{"compound": "tetragonal BaAl11(110) surface", "space_group": "I41/amd", "method": "DFT (r2SCAN)", "surface energy per unit area [J m⁻²]": 0.8}